DFT results

the gas-phase reaction ReI(CO)5 → Re(CO)5 + I was studied in PBE0-D3(BJ), where its d(Re-I) to the leaving ligand in the reactant equals 2.801 Å, its Σ(Wiberg-Mayer bond orders) to the leaving ligand equals 0.42, its relaxed force constant of the cleaved bond, before cleavage equals 137 N/m, its Bader charge of the leaving ligand in the reactant equals -0.44 e and its De to unrelaxed fragments equals 289 kJ mol⁻¹.